DFT results

Formula  Space group  Case  Theory  Surface energy [J/m2]
Li3Rh3Pd2In2  R-3m  (01-12)-oriented surface  DFT-r2SCAN  1.5